Calculated properties

amorphous GaZnO_x (Ga/Zn = 5/1), Ga atom (neighbours O at 1.81, 1.82, 1.83 and 1.88 Å; nearest metal Ga at 2.97 Å; 2.27 Å from the defect) at an O vacancy holding one H (charge 0; as H on metal; the missing O was bonded to 3 Ga; nearest metals Ga at 1.8 Å, Ga at 1.9 Å, Ga at 2.3 Å, Ga at 2.9 Å and Ga at 3.3 Å)
functional: HSE06 on r2SCAN geometries
remark: a learned potential made the glass; this form is never the stable one in HSE06
Ns↑ − Ns↓ in the atom's PAW sphere: 0.005 electrons
p-orbital spin population in the atom's PAW sphere: 0.005 electrons
net spin of d character in the atom's projector augmented-wave sphere: 0.001 electrons

N in place of one Si atom 0.5 Å below the Si/Ti-terminated C54-TiSi2(131) surface, axes a < b < c
functional: RPBE on rescaled rev-vdW-DF2 geometries
remark: the same calculation in rev-vdW-DF2 missed its lab check on pure metals; metastable, as a structure with a displaced host atom lies lower
E_form(N_Si) with respect to NH3(g) − 3/2 H2(g) and solid Si: 1.50 eV
segregation energy relative to the equivalent site 4.6 Å below the surface (negative if this site is favored): -1.48 eV

CH3CN on N/Ti-terminated TiN(100)
functional: rev-vdW-DF2
zero-point energy change on adsorption (ΔZPE): 0.03 eV
Bader charge on the adsorbate (net): -0.08 e
adsorbate-induced work function change, one adsorbate per 1.07 nm²: -1.22 eV
top harmonic vibrational frequency of the adsorbed species: 3013 cm⁻¹

otherwise H-passivated Ge(001)-2×1 surface, reaction SiH2Cl2(g) → SiH2Cl* + Cl* (dissociative adsorption) at the two atoms of one dimer (bare Ge and bare Ge), 2.56 nm² cell
functional: r2SCAN+rVV10
length of the newly formed Si-Ge bond in the product: 2.37 Å
length of the newly formed Cl-Ge bond in the product: 2.20 Å